Calculated properties

We ran PBEsol on strontium iron bismuth oxide (SrFeBi2O6) (R3) (collinear up-up-down state) and found that its avg. NN distance rNN is 2.125 Å.
When AlAsSSe3 (P1) (+1.6% axial strain along [010] at fixed cross-section) is calculated with HSE06, the avg. NN distance rNN is 2.274 Å, the min. As–1NN distance is 2.190 Å and the distance from As to its farthest first-shell neighbor is 2.333 Å.